| formula | space group | system | functional | remark | result |
|---|---|---|---|---|---|
| Pt3NiAl4 intermetallic | P4/mmm | substitutional Ag impurity at the Pt site (Ag(Pt)) (14-fold site), substituted fraction x = 1/12 | HSE06 | - | density of states within about 0.4 eV of the Fermi energy 0.270 states/eV per atom |
| 3R-silver indium oxide | - | substitutional Fe impurity at the In site (Fe(In)), 14.3% Fe doping | r2SCAN | - | lattice parameter a 3.231 angstrom; cell length c 18.90 angstrom; mean distance between the dopant and its 6 nearest neighbours 1.960 angstrom; relative change in volume per atom -3.864 % |
| barium lanthanum oxide (BaLaO) | P4/nmm | substitutional C impurity at the O site (C(O)), substituted fraction x = 1/8 | HSE03 | - | density of states within about 0.4 eV of the Fermi energy 0.896 states/eV per atom |
| CdZn2STe2 | I-4m2 | neutral Cd on the Zn site (Cd(Zn)), 30-atom supercell | evGW@r2SCAN | - | computed maximum gap around the Fermi energy 1.840 eV; computed energy separation between the highest filled and lowest empty states 1.840 eV |
| Y5NiSe4 | I4/m | S substituting for Se, 1 in 12 | HSE06 | - | substitution energy E_sub -0.39 eV |
| MgTiZn2 intermetallic | Fm-3m | - | r2SCAN | - | density of states within about 0.2 eV of the Fermi energy 0.494 states/eV per atom; mean carrier speed at the Fermi energy 3.753 10⁵ m/s |
| BaPt4In6 | P-6m2 | Pb substituting for In (12-fold site), 1 in 18 | r2SCAN | - | substitution energy E_sub 0.59 eV |
| actinium cobalt osmium oxide (AcCoOsO6) | P312 | neutral H interstitial (H(i)), 27-atom supercell | HSEsol | - | total spin moment per cell 7 μB; maximum atom-resolved spin moment 1.609 μB |
| BaMgCu | P4/nmm | neutral Cu vacancy, 24-atom cell, from the pure elements | PBEsol | - | formation enthalpy 0.22 eV |
| Mg4GaSn5 intermetallic | P4/mmm | (110) surface, t_film = 9.4 Å | WC | doubtful: it includes the strain energy of another functional's geometry | surface energy σ 0.55 J m⁻² |
| barium copper indium sulfide (BaCu2InS4) | I-42m | substitutional Ga impurity at the In site (Ga(In)), substituted fraction x = 1/4 | HSE06 | - | substitution energy E_sub -0.38 eV |
| PdGeBi | C2/m | (001) surface, t_film = 15.0 Å | HISS | doubtful: it includes the strain energy of another functional's geometry | surface energy σ 0.65 J m⁻² |
| Nb2IrRh intermetallic | P4/mmm | substitutional Ni impurity at the Rh site (Ni(Rh)), 25% Ni doping | r2SCAN | - | density of states within about 0.4 eV of the Fermi energy 0.781 states/eV per atom |
| Ru2Pt3 intermetallic | R-3m | - | PBEsol | - | incompressibility 305 GPa |
| Sn2PtS4Se2 | Cm | - | rev-vdW-DF2 | - | computed E_gap 0.82 eV |
| barium strontium magnesium arsenide (Ba2SrMg2As4) | C2/m | - | PET-OMat-S (machine-learned potential) | - | V/N 29.1 Å^3/atom |
| Au8InSn2 intermetallic | C2/m | - | r2SCAN | - | density of states within about 0.4 eV of the Fermi energy 0.318 states/eV per atom |
| LiZnCl3 | - | sheet | SCAN+rVV10 | - | VBM depth below vacuum 8.21 eV |
| Au2AgSn intermetallic | P4/mmm | substitutional Cd impurity at the Ag site (Cd(Ag)), substituted fraction x = 1/8 | AM05 | - | density of states within about 0.4 eV of the Fermi energy 0.298 states/eV per atom |
| In4Ga4Se7Te | Pm | substitutional Pb impurity at the In site (Pb(In)) (site 1 of 4), 12.5% Pb doping | LDA | - | computed energy separation between the highest filled and lowest empty states 0.000 eV |
| strontium thallium oxide (SrTl2O2) | R-3m | substitutional Pb impurity at the Tl site (Pb(Tl)), substituted fraction x = 1/14 | r2SCAN+D3(BJ) | - | lattice parameter a 3.594 angstrom; mean distance between the dopant and its 3 nearest neighbours 2.303 angstrom; relative change in volume per atom -0.143 % |
| La2Pd2Pb intermetallic | P4/mbm | substitutional Al impurity at the Pb site (Al(Pb)), substituted fraction x = 1/6 | r2SCAN | - | lattice parameter a 7.977 angstrom; cell length c 3.946 angstrom; mean distance between the dopant and its 14 nearest neighbours 3.409 angstrom; relative change in volume per atom -0.804 % |
| In2AlN2As | Imm2 | (100) surface, t_film = 5.5 Å | rev-vdW-DF2 | doubtful: it includes the strain energy of another functional's geometry | surface energy σ 1.12 J m⁻² |
| lanthanum silver oxide (La3AgO6) | P2/m | (110) surface, t_film = 9.5 Å | r2SCAN | - | surface energy σ 0.76 J m⁻² |
| Cs3Y3Zn3BiSe8 | Cm | intermediate pair configuration | r2SCAN | - | shortest Bi–Bi distance 4.974 angstrom |
| In3AlSb2As2 | Amm2 | - | LDA (VWN) | - | computed E_gap 0.00 eV |
| aluminum zirconium carbide (Al4Zr2C5) | R-3m | substitutional Na impurity at the Zr site (Na(Zr)), substituted fraction x = 1/6 | HSE06 | - | density of states within about 0.4 eV of the Fermi energy 0.284 states/eV per atom |
| Cd4ZnS4Te | R3m | substitutional Cu impurity at the Cd site (Cu(Cd)) (site 4 of 4), substituted fraction x = 1/16 | r2SCAN+D4 | doubtful: the moment doesn't fit the electron count, so bands are partly filled on this k-mesh | total spin moment per cell 0.556 μB; maximum atom-resolved spin moment 0.185 μB |
| titanium tantalum niobium carbide (Ti4Ta3NbC8) | P-1 | substitutional S impurity at the C site (S(C)) (site 4 of 4), substituted fraction x = 1/16 | HSE06 | doubtful: it includes the strain energy of another functional's geometry | substitution energy E_sub 0.98 eV |
| Fe4CoPt2Ni intermetallic | P4mm | - | HSE06 | - | density of states within about 0.2 eV of the Fermi energy 0.368 states/eV per atom; spin polarisation of the electronic states near the Fermi level -44.69 %; maximum atom-resolved spin moment 3.490 μB |
| Sc4AuCu2Ga intermetallic | R-3m | substitutional Ag impurity at the Au site (Ag(Au)), substituted fraction x = 1/4 | PBEsol | - | density of states within about 0.4 eV of the Fermi energy 0.783 states/eV per atom |
| MoPt4 intermetallic | I4/mmm | (110) surface, t_film = 7.7 Å | HSE06 | - | density of states within about 0.2 eV of the Fermi energy 0.628 states/eV per atom |